Computed values

crystal & space group & method & enthalpy of formation [eV per atom] \\
\hline
Y₂B₄O₁₂C₂ & P1̄, No. 2 & r²SCAN & -2.56 \\